Calculated properties

DFT (r2SCAN) gives SbO(AsO4) [C2/c] a shear modulus of 45 GPa and a Young's modulus of 114 GPa.

DFT (r2SCAN) gives VW [Pm-3m] a shear modulus of 61 GPa.